| Crystal | Symmetry | System | Theory | Work function φ [eV] |
|---|---|---|---|---|
| Nd5NSe4 | P2_1/m, monoclinic | (10-3)-oriented surface | DFT-r2SCAN | 2.86 |
| MgSiB2 | P4_2/mmc, tetragonal | (201)-oriented surface | DFT-r2SCAN | 3.64 |
| FeCo3Al4 | Im-3m | (211) surface, no spin | DFT-r2SCAN | 4.60 |
| intermetallic Nb4FeGa | P4/mcc, tetragonal | (110)-oriented surface | DFT-r2SCAN | 3.20 |
| YFe4P2 | P42/mnm | (100) surface | DFT-r2SCAN | 4.51 |
| Cu6Au3Si (copper gold silicide) | C2/m, monoclinic | (22-3)-oriented surface | DFT-r2SCAN | 4.96 |
| intermetallic ZrPb2 | P6_222, hexagonal | (11-21)-oriented surface | DFT-r2SCAN | 4.00 |
| Ti7O13 | C2/m | (110) surface | DFT-r2SCAN | 4.26 |